Crystal & Case & Theory & Remark & Result \\
\hline
EtOH adsorbed on Si(100)-(2×1), with one OH and one H on each dimer, and every OH on the same side of the row & adsorbed without dissociation, 0.85/nm² & RPA+rSE@PBEsol//r2SCAN+rVV10 & not checked against measurements & adsorption energy E_ads (negative = exothermic) -0.81 eV \\
MoO2Cl2 adsorbed on (112)-oriented, Si-terminated tetragonal MoSi2 after prior adsorption of 8.1 Cl atoms/nm² & lateral cell area: 1.24 nm² & RPBE//rev-vdW-DF2 & the same calculation in rev-vdW-DF2 missed its lab check on clean surfaces; the surface itself rearranges; the layer rearranges into a higher form than its reference, and a lower one may exist; it may split as it lands; the layer has a lower arrangement that the search missed; may include a further rebuilding of the surface & E_ads (negative if bound) 1.68 eV \\
MoF6/m-HfO2(-111) adsorption system, fluorinated surface with 18.3 fluorine atoms/nm² & adsorbed without dissociation, 0.76/nm² & rev-vdW-DF2//r2SCAN+rVV10 & not checked against measurements; the surface is metastable, as it has a lower form; a bond of the surface opens & adsorption energy E_ads (negative = exothermic) -0.28 eV \\
GeH4 precursor or reactant on a dried a-SiO2 film surface with strained, exposed Si and 1.4 free OH/nm² & adsorbed without dissociation, 0.69/nm² & HSE06-D3//r2SCAN+rVV10 & the same calculation in r2SCAN+rVV10 missed its lab check; one small patch, and a learned potential made the glass; the surface is metastable, as it has a lower form & adsorption energy E_ads (negative = exothermic) -0.41 eV \\
SiF4 adsorbate on a clean TiO2(101) substrate (anatase phase) & adsorbed without dissociation, 0.86/nm² & ωB97M-V//r2SCAN+rVV10 & not checked against measurements; at best metastable, as a reacted form is lower in r2SCAN+rVV10 & adsorption energy E_ads (negative = exothermic) -0.75 eV \\
HCOOH adsorbed on F-precovered Mo(110) with 7.1 F atoms per nm² & lateral cell area: 1.12 nm² & RPBE//rev-vdW-DF2 & the same calculation in rev-vdW-DF2 missed its lab check on clean surfaces; the layer rearranges into a higher form than its reference, and a lower one may exist & E_ads (negative if bound) 0.00 eV; adsorption energy penalty vs. the clean surface (positive = weaker binding) 0.67 eV \\
N2 on fluorinated wurtzite ZnO(10-10), surface F density 11.9 × 10¹⁴ cm⁻² & adsorbed without dissociation, 0.75/nm² & RPBE-D3//r2SCAN+rVV10 & not checked against measurements; the surface is metastable, as it has a lower form & adsorption energy E_ads (negative = exothermic) -0.11 eV \\
SiF4 on H-covered Ru(0001) (θ_H = 1 ML, fcc hollows) & adsorbed without dissociation, 0.99/nm² & r2SCAN+rVV10 & not checked against measurements & adsorption energy E_ads (negative = exothermic) -0.28 eV \\